Formula, Space group, Method, Frequency of the lowest Γ-point optical mode (negative values denote imaginary frequencies) [cm⁻¹]
La2I3Br3, P-6, GGA-PBEsol, 60.15
CdHgSTe, P3m1, GGA-PBEsol, 21.69